crystal; symmetry; theory; result; expt.
rock-salt NbC; Fm-3m; r²SCAN0; cell parameter a 4.454 Å; a = 4.461 Å (γ, fcc (rock-salt))
hcp Tm; P6₃/mmc; r²SCAN+rVV10; "cell parameter a 3.508 Å; unit-cell edge length c 5.625 Å"; a = 3.53, c = 5.55 Å (293 K)